At the r2SCAN+rVV10 level, the etch step (*Ge)2GeI2 + I2(g) → (*Ge)GeI3 + *GeI (I2 breaking the Ge-Ge back bond; once the site has reacted with 1 HI) on Ge(111) covered by 1 ML H (one per top Ge atom) (1.25 nm² surface cell) (remark: this method missed its lab check on barriers; a lower path may exist; other bonds change too) shows an activation barrier (from the adsorbed state) of 1.45 eV, a transition-state energy (relative to the separated reactants) of 0.82 eV and an overall barrier (largest rise from any state to a later one) of 1.45 eV.